Calculated properties

When the removal of one surface atom as H2O(g) on initially clean SrO-terminated tetragonal SrTiO3(001) slab with 2.5 HBr per square nanometre adsorbed (1.21 nm² surface cell) is calculated with RPBE//r2SCAN+rVV10 (remark: not checked against measurements; an upper bound), the energy of removal at the most favourable site found, using surface ligands where any are needed is 0.72 eV.

When ordered Mg-for-Mo substitution (1 per 16 Mo sites) in Mo (space group Im-3m) (neutral Mo15Mg supercell, space group Pm-3m, uniaxial tension along [100], transverse stresses relaxed) is calculated with r²SCAN, the volumetric strain at a tensile strain of 1% is 0.5 %, the volumetric strain at a tensile strain of 2.5% is 1.2 %, the volumetric strain at a tensile strain of 5% is 2.3 %, the volumetric strain at a tensile strain of 7.5% is 3.4 %, the volumetric strain at a tensile strain of 10% is 4.3 % and the volumetric strain at a tensile strain of 12.5% is 5.0 %.

When ZnO (P63mc) with Hf on 6.25% of the Zn sites (2.6×10²¹ cm⁻³) (periodic array of neutral dopants, at the undoped r2SCAN lattice, site symmetry 3m, no spin-orbit coupling) is calculated with r²SCAN (remark: not checked against measurements; another form is close in energy, and other methods may prefer it), the Fermi energy measured from the bottom of the conduction band in the dopant-free host with as many added electrons and a uniform neutralizing background is 2.436 eV.

When an O atom (bonded to 4 Ga; 3.78 Å from the defect) at an O vacancy with one H 2.4 Å away (charge -1; as H on metal; the missing O was bonded to 3 Ga; the metals nearest to the vacant site are Ga at 1.5 Å, Ga at 1.7 Å, Ga at 2.1 Å, Ga at 3.1 Å and Zn at 3.4 Å) in a-GaZnO (Ga:Zn = 5:1) is calculated with HSE06 on r2SCAN geometries (remark: such values missed their lab check; a learned potential made the glass; metals trap two of the electrons), the nuclear quadrupole coupling constant C_Q of ¹⁷O is -1.55 MHz.

When the recoil ejection of GeF from the surface of fluorinated rutile GeO2(110), with 5.6 terminal F and 5.6 bridging F per nm² (outward-normal kick to the whole GeF group incl. shared ligands, 4 Ge-O, 1 Ge-F and 1 F-Ge bonds to the surface, Ge 1.96 Å below the highest atom, 1.07 nm² cell, 0 K) is calculated with r²SCAN, the mean Bader charge on the bonded F neighbors before the kick is -0.66 e, the mean Bader charge on the bonded Ge neighbors before the kick is 2.46 e and the mean Bader charge on the bonded O neighbors before the kick is -1.20 e.

We ran PBEsol on perovskite BaZrO3 with 1 Y for Zr and 1 Nb for Zr in 8 formula units (lowest arrangement found, stress-free, space group P4/m, pseudocubic axes a ≤ b ≤ c) (remark: the same calculation in PBEsol on the r2SCAN+rVV10 structure missed its lab check) and found that its aa component of the electronic dielectric tensor is 4.94, its ion-clamped dielectric constant along b is 4.94 and its ε_∞ along c is 5.00.

When one impact of a neutral 25 eV Ar atom on hydroxylated monoclinic HfO2 (-111) with terminal and bridging OH densities of 2.3 and 2.3 nm⁻², after substitution of F for OH at 4.6 nm⁻² (incident along the surface normal, aim point 0.1 Å from the topmost Hf, trajectory 1.88 Å from F (0.6 Å above the top) and 0.10 Å from Hf (0.4 Å below the top), T = 0 K, at peak force on the projectile) is calculated with r2SCAN molecular dynamics (remark: one trajectory, not a mean), the force experienced by the projectile is 76.8 eV/Å, the projectile distance to the closest hafnium atom is 1.56 Å and the projectile depth coordinate measured from the host's highest atom (positive into the solid) is -1.13 Å.

We ran PBEsol on r2SCAN geometries on Pd on Al's site in Ti2AlN (space group P63/mmc) (remark: not checked against measurements) and found that its dissolution energy of Pd with elemental bulk Pd and Al as reference states is -0.02 eV.

When the intermediate in the aqueous cleavage of the Si-Ge bond of SiH(GeH3)2-GeH3 (a cluster model of SiGe) by water (helped by H3PO4) (3 further explicit waters, etchant at 1 mol/L, direct path with no adduct; at this point: with the bond broken and a new group on the center) is calculated with B3LYP-D4/C-PCM, the r(Si–Ge_leaving) is 5.011 Å, the interatomic distance between Si and O in the new bond is 1.679 Å and the angle between the newly formed bond and the leaving-group bond is 59 degrees.

We ran binary-encounter-Bethe (BEB) theory on G0W0 levels//ωB97X-D3(BJ) on gaseous SbHF2 (name: difluorohydridoantimony) (remark: not checked against measurements) and found that its total electron-impact ionization cross section Q_ion(100 eV) is 6.52 Å², its total electron-impact ionization cross section Q_ion(200 eV) is 5.54 Å², its total electron-impact ionization cross section Q_ion(500 eV) is 3.46 Å² and its total electron-impact ionization cross section Q_ion(1000 eV) is 2.15 Å².

When the gas-phase dissociation V(NtBu)I3 → VI3 + NtBu is calculated with r2SCAN-D4//ωB97X-D3(BJ) (remark: not checked against measurements; the double hybrid and the other functionals disagree), the BDE(0 K) is 4.30 eV.

We ran PBEsol (partly with r2SCAN force constants) + T-matrix and Boltzmann transport on substitutional P on the Te site (PTe) in ZnTe (space group F-43m) (charge state -1, free-carrier scattering neglected, defect concentration 1 × 10²⁰ cm⁻³, T = 300 K, RTA) (remark: the same calculation in r2SCAN missed its lab check on dopants that give free carriers; the defect's scattering is probably a little low) and found that its upper cutoff frequency for 50% of the cumulative phonon thermal conductivity is 0.89 THz and its phonon MFP Λ at κ_cum/κ_L = 50% is 500 nm.